Simulation summary

Calculations on SnSi3C2Ge2 (P3m1) with GFN1-xTB (tight binding) yield a Debye temperature derived from elastic moduli of 380.6 K.
Calculations on Ho$_3$Fe$_2$Rh$_2$Ge$_4$ (Immm) with PBE yield a volume per atom of 18 Å³ per atom.